Calculated properties

IrIn2 [P4/mmm] | SevenNet-l3i5 (machine-learned potential) (remark: doubtful: it relaxed to a cell whose proportions differ from the given one's by over 8%) | volume 22 Å³ per atom
La2C2N4ClF [Pm] | DFT-PBEsol | elastic Debye temperature 370.1 K